First-principles data

orthorhombic Co3IrNi (#44) by rVV10 → magnetic moment 0.00 μB per atom
monoclinic CSi7 (#6), P = 7.5 GPa by HSE06 → calculated band gap 0.00 eV
CuTa2O6 (P42/mnm) by r2SCAN → formation energy -2.56 eV per atom
tetragonal EuLi4P3 (#123) by HSE06 → lowest optical phonon at the zone centre (negative if imaginary) 92.70 cm⁻¹
tetragonal MnPt2Sc (#123) by r2SCAN → formation energy -1.04 eV per atom
rhombohedral AsGaNi2O6 (#146) by evGW0@r2SCAN → calculated band gap 2.92 eV
C2H2N6O4 (P21/c), at 4 GPa by rVV10 (remark: doubtful: two programs disagree under rVV10) → hole mass (harmonic mean over directions) 4.925 m_e
tetragonal Cu8Hg (#139) by PBEsol → formation energy 0.05 eV per atom